Simulation summary

gas-phase reaction RuCp2 + SiCl(OSiH3)3 → RuCpCl + Si(OSiH3)3(cyclo[CHCHCHCHCH]), second reactant: a molecular model of a chloride; surface modeled: silica / ωB97X-D3(BJ) / activation entropy at 298 K and 1 bar relative to the separated reactants on the singlet surface -225.4 J/(mol K) / ZPE contribution to ΔH‡ relative to the separated reactants on the singlet surface 4.8 kJ/mol
wurtzite ZnO(0001) hydroxylated with 5.6 bridging OH per nm², after adsorption of 1.8 HCl per nm², 1.08 nm² cell / r2SCAN+rVV10 (remark: a rebuilt layer, which a real surface needn't reach; the polar slab has an unscreened field) / mean net atomic charge (Bader) before modification, surface O that gains 1 added H neighbours -1.25 e / post-modification mean Bader charge of surface O bound to 1 added H -1.25 e / average backbond length to Zn before the modification for surface O bound to 1 of the added H (intact backbonds only) 2.143 Å / dbb(O–Zn), mean over intact back bonds, after modification, surface O bonded to 1 added H 2.036 Å
H-covered Si(001)-2×1, strained by −1.5% in its plane, reaction H* + H* → H2(g) (recombinative desorption) with one atom from each of two neighbouring top atoms that aren't dimerised (SiH-H and SiH-H), 2.29 nm² cell / HSE06-D3(BJ)//r2SCAN+rVV10 (remark: r2SCAN+rVV10 missed its lab check on barriers; a lower path may exist) / forward reaction barrier, Ea,fwd 2.64 eV / barrier for the back reaction of the adsorbed products 2.50 eV
amorphous In-Zn-O with In:Zn = 2:1, O atom (bonded to 2 In and 2 Zn; 3.36 Å from the defect) at an O vacancy holding one H (charge +1; as H on metal; the missing O was bonded to 3 In and 1 Zn; nearest metals Zn at 1.8 Å, In at 2.1 Å, In at 2.3 Å, In at 2.6 Å and In at 3.4 Å) / DFT-r2SCAN (remark: not checked against measurements; a learned potential made the glass; without the cell's charged background, about 0.2 eV higher per unit of positive charge; with the core hole its sign may differ) / initial-state ΔBE(O 1s) vs. the O mean in the defect-free film 0.02 eV / initial-state ΔBE(O 1s) vs. the same atom without the defect -0.05 eV
non-crystalline In–Ga–Zn oxide with [In]:[Ga]:[Zn] = 5:1:3, O atom (bonded to 3 In and 1 Zn at 1.93 to 2.28 Å) (the lower in coupling of 2 such), defect-free, quenched sample 1 / DFT-r2SCAN (remark: such values missed their lab check; a learned potential made the glass) / ¹⁷O quadrupolar coupling constant C_Q 1.29 MHz / EFG asymmetry parameter η 0.27
niobium trialuminide (Al3Nb) (space group I4/mmm), Al-on-Nb antisite (Al(Nb)), D022 structure / RPBE + dilute-defect thermodynamics with r2SCAN vibrations (remark: not checked against measurements) / lg cd at thermal equilibrium, 400 °C, stoichiometric material, cd per lattice site -17.6 / log10 of the equilibrium defect site fraction (per lattice site) at 400 °C, 0.2 at.% Al excess -5.7 / log10 of the equilibrium defect site fraction (per lattice site) at 400 °C, 0.2 at.% Nb excess -26.6
gaseous TaF5(OH2)⁻, doublet, anion of: aquapentafluorotantalum / ωB97X-D3(BJ) / maximum Hirshfeld spin population on a single F atom 0.06 / Hirshfeld spin population on the aqua ligand 0.03
the reaction Mo(CO)(NO)* → Mo(CO)* + NO* on Mo(110) / RPBE//rev-vdW-DF2 (remark: this method puts whole depositions too far uphill) / ΔrE for separately adsorbed species 0.39 eV